{"compound": "amorphous InGaZnO4 (cooled at 270 K/ps)", "system": "24 In atoms, defect-free, quenched sample 2", "method": "r2SCAN meta-GGA", "remark": "such values missed their lab check, which had only other elements; a learned potential made the glass", "mean absolute ¹¹⁵In quadrupolar coupling constant C_Q over all sites [MHz]": 223, "magnitude of the ¹¹⁵In quadrupole coupling constant C_Q averaged over the 11 atoms with 5 O nearest neighbors [MHz]": 228, "magnitude of the ¹¹⁵In quadrupole coupling constant C_Q averaged over the 12 atoms with 6 O nearest neighbors [MHz]": 214}